r²SCAN gives Y3Pd12Ag (space group P4/mmm) a mean density of states in a window of roughly ±0.4 eV centred on EF of 0.615 states/eV per atom. r²SCAN gives the neutral point defect N_i in VPdNi4 (space group F-43m) (24 atoms/cell) a mean density of states in a window of roughly ±0.4 eV centred on EF of 0.960 states/eV per atom. TPSS gives the point defect Sb_Ni in L12 Ni3Ge (dopant: Sb, 16.7%) a mean density of states in a window of roughly ±0.4 eV centred on EF of 0.663 states/eV per atom. LDA gives Ti12Al4C7P (space group P-6m2) (far configuration) a mean density of states in a window of roughly ±0.4 eV centred on EF of 0.354 states/eV per atom.